Computed values

Crystal  Space group  Theory  Mean plasma frequency [eV]
CaIrB  Cmce  r2SCAN, from the Fermi surface  2.93
DyPt2Si2  I4/mmm  r2SCAN+rVV10, from the Fermi surface  5.26
BaBiO3  Pm-3m  r2SCAN, from the Fermi surface  4.06
Sc<sub>2</sub>SiAs  Cmcm  r2SCAN, from the Fermi surface  2.86
InSnTe<sub>2</sub>  R-3m  r2SCAN+rVV10, from the Fermi surface  4.70
Sr<sub>5</sub>Ga<sub>3</sub>  I4/mcm  r2SCAN, from the Fermi surface  1.69
SrCu<sub>2</sub>Sn<sub>2</sub>  C2/m  r2SCAN+rVV10, from the Fermi surface  4.91
Rb<sub>2</sub>Sb<sub>3</sub>Te<sub>6</sub>  C2/m  r2SCAN+rVV10, from the Fermi surface  1.95
InSb<sub>2</sub>Te<sub>4</sub>  R-3m  r2SCAN, from the Fermi surface  3.58
Hf<sub>3</sub>AlN  Cmcm  r2SCAN+rVV10, from the Fermi surface  3.96
MgNiAl<sub>3</sub>  P4/mmm  r2SCAN, from the Fermi surface  6.85
Ti<sub>4</sub>NbIn<sub>3</sub>  I4/mmm  r2SCAN, from the Fermi surface  1.96
ZnSc<sub>4</sub>N<sub>3</sub>  P6<sub>3</sub>/mmc  r2SCAN, from the Fermi surface  2.96
CaAg<sub>2</sub>Ga  Pnma  r2SCAN, from the Fermi surface  2.87
HfNbC<sub>2</sub>  R-3m  r2SCAN, from the Fermi surface  5.84
AgAsSe  Pnma  r2SCAN+rVV10, from the Fermi surface  0.97
CaCuP  P6<sub>3</sub>/mmc  r2SCAN, from the Fermi surface  0.52
Cu<sub>3</sub>SbSe<sub>4</sub>  I-42m  r2SCAN, from the Fermi surface  1.77
Sc<sub>2</sub>OsZn  Fm-3m  r2SCAN, from the Fermi surface  4.55
Zr<sub>4</sub>Ni<sub>2</sub>N  Fd-3m  r2SCAN, from the Fermi surface  1.90
D023 Pd<sub>3</sub>In  -  r2SCAN, from the Fermi surface  3.26
Co<sub>2</sub>Si<sub>3</sub>  P6<sub>3</sub>/mmc  r2SCAN, from the Fermi surface  5.20
thiospinel CuCo<sub>2</sub>S<sub>4</sub>  -  r2SCAN, from the Fermi surface  2.52
ZrCoGe2  Cmcm  r2SCAN+rVV10, from the Fermi surface  3.99